Cd$_8$RbCsAs$_6$ (P2/m, no. 10) by PBEsol => average distance from Rb to its 12 nearest neighbors 3.786 angstrom, average distance from Cs to its 12 nearest neighbors 3.789 angstrom